DFT results

| Formula | System | Functional | Remark | Energy of the molecule beside the bond before it reacts (relative to the free gas and the empty glass) [eV] |
|---|---|---|---|---|
| a-SiCN:H (39 at.% H, Si36N22C28H54) | reaction Si-CH3 + NH3 → Si-NH2 + CH4 of one molecule with one Si-CH3 bond, 1.87 Å bond selected for a low-energy activated complex, first shell of 2 N and 2 C for the attacked Si, 3 H and 1 Si for the leaving C, Si–C–neighbor angles 109°, 110°, 114° | rev-vdW-DF2 on r²SCAN+rVV10 geometries | not checked against measurements; the glass is a bond-switching model | -0.24 |
| borophosphosilicate glass (Si28B6P4O75, B:P:Si = 3:2:14) | reaction P=O + H2O → P(OH)-OH of one molecule with one P=O bond, attack on P with 4 O ligands, at one double bond of length 1.45 Å selected for a low TS, its O attached to 1 P | rev-vdW-DF2 on r²SCAN+rVV10 geometries | not checked against measurements; the glass is a bond-switching model; other bonds change too | 0.09 |